DFT results

[r2SCAN meta-GGA] Mo1 Zr2 [C2/m]: ρ = 7.614 g cm⁻³, average nearest-neighbour interatomic distance = 2.733 Å, a = 4.850 Å, b = 4.776 Å, lattice parameter c = 5.627 Å, conventional unit cell angle β = 111.3 °
[r2SCAN meta-GGA] Al4 Ga1 In1 N6 [P3m1]: theoretical minimum direct band gap = 1.775 eV
[r2SCAN meta-GGA] Al1 Fe1 Mn1 W1 [F-43m]: a = 5.817 Å, ρ = 10.85 g cm⁻³, average nearest-neighbour interatomic distance = 2.519 Å, shortest W nearest-neighbour distance = 2.519 Å, longest W bond length in the first coordination shell = 2.519 Å
[r2SCAN meta-GGA] C1 Ge3 Si2 [P3m1], +0.8% biaxial strain in the (11-20) plane: V/N = 18.4 A^3/atom
[vdW-DF-cx] Au3 Cu3 Hf3 Ti2 Zr1 [Cmm2] (remark: doubtful: it includes the strain energy of another functional's geometry): mixing energy relative to HfTiAuCu and HfZrAuCu in the P4mm structure = 8.902 meV/atom
[SG4] La1 Ni4 Si1 [Cmmm]: V/N = 13.9 A^3/atom
[r2SCAN meta-GGA] Ba1 S1 Se3 Sr5 Te2 [Cm]: V/N = 33.5 A^3/atom
[rev-vdW-DF2] Ag1 Ge1 Hf1 [P-6m2] (remark: doubtful): average Fermi velocity = 2.752 10⁵ m/s
[DFT (PBEsol)] SiO2 [Ibam]: a = 4.937 Å, b = 10.87 Å, lattice parameter c = 8.973 Å, ρ = 2.486 g cm⁻³, average nearest-neighbour interatomic distance = 1.617 Å; vs measured: SiO2 (hexagonal): density = 2650 kg/m³, or 2.65 g/cm³ (298 K)
[DFT (PBEsol)] Co4 In1 Mn1 Tl2 [Pmmm]: ρ = 11.85 g cm⁻³, average nearest-neighbour interatomic distance = 2.574 Å, a = 3.134 Å, b = 4.257 Å, lattice parameter c = 8.554 Å, ⟨d⟩ from the Tl site to its 14 NNs = 2.823 Å
[r2SCAN meta-GGA] In6 P1 Sb5 [C222], +6.75% shear strain between [100] and [010] (remark: without LO-TO splitting): maximum zone-center phonon frequency (no LO-TO splitting) = 292 cm-1
[r2SCAN meta-GGA] ZrRhPdAu [Pmmm]: softest optical mode frequency at q = 0 (negative if unstable) = 113.4 cm-1